Simulation summary

- ordered PtSb0.75As0.25 (P-6m2): r²SCAN electrons per atom (filled shells, Pt 5d) 9.0, band centre from the Fermi level (filled shells, Pt 5d) -3.93 eV, electrons per atom (filled shells, Sb 5s) 1.7, band centre from the Fermi level (filled shells, Sb 5s) -9.95 eV, electrons per atom (filled shells, Sb 5p) 3.2, band centre from the Fermi level (filled shells, Sb 5p) -4.40 eV
- Sc2CrRe3 (R-3m): r²SCAN mean Bader basin volume (Sc) 10.7 Å³, mean Bader basin volume (Cr) 13.3 Å³, mean Bader basin volume (Re) 22.0 Å³
- CdCu2SiTe2Se2 (Fmm2): r2SCAN+rVV10 elastic constant (C11) 101 GPa, elastic constant (C12) 33.9 GPa, elastic constant (C13) 53.4 GPa, elastic constant (C22) 106 GPa, elastic constant (C23) 50.5 GPa, elastic constant (C33) 77.9 GPa
- Zr8C4ON3 (R-3m): r²SCAN permittivity at 633 nm (ε1) -5.4, permittivity at 633 nm (ε2) 4.5
- Ga6Co5Fe (Immm): r²SCAN electrons per atom (filled shells, Ga 4p) 2.4, band centre from the Fermi level (filled shells, Ga 4p) -4.61 eV
- Ta4Ti3Ba2O18 (P2_1/c): r2SCAN shifted to the HSE06 gap onset of direct absorption at 1 per μm 4.78 eV, computed onset above band gap 0.22 eV, onset of direct absorption at 10 per μm 5.06 eV, direct absorption at 589 nm 0.00 per μm, efficiency of an ideal solar cell 0.5 μm thick by direct absorption 0.0 %
- Li3NaGeO4 (I4_1/a): r²SCAN nearest neighbours (Ge–O) 1.75 Å, nearest neighbours (Li–O) 1.85 Å, nearest neighbours (Na–O) 2.43 Å
- NiAl3 (P42/n): r²SCAN mean Bader charge (Ni) -3.82 e, mean Bader charge (Al) 1.27 e
- PuHo2Cs2S6 (C2/m): r2SCAN+rVV10 (remark: 4f levels left out) computed band gap 0.88 eV
- Zn6Pd5Ni (Cmmm): r²SCAN interband ε2 (3 eV) 8.7, interband ε2 (5 eV) 7.2
- OsNbTe4 (Pmn2_1): r2SCAN+rVV10 volume 26.1 Å³ per atom
- AlMgYGe2 (P3m1): r²SCAN computed band gap 0.00 eV
- C7H16N2O4 (P2_1): r2SCAN+rVV10 mean Bader basin volume (C) 7.1 Å³, mean Bader basin volume (H) 5.1 Å³, mean Bader basin volume (O) 17.5 Å³, mean Bader basin volume (N) 12.9 Å³
- Mo3W2Ta3 (Immm): r²SCAN elastic constant (C44) 145 GPa, elastic constant (C55) 101 GPa, elastic constant (C66) 89.3 GPa
- C6H16Cl4MnN2 (P2_1/m): r2SCAN+rVV10 mean spins with what they induce (Mn) 5 μB
- Ag8OF6 (R-3): r²SCAN mean Bader basin volume (Ag) 17.4 Å³, mean Bader basin volume (O) 10.1 Å³, mean Bader basin volume (F) 12.5 Å³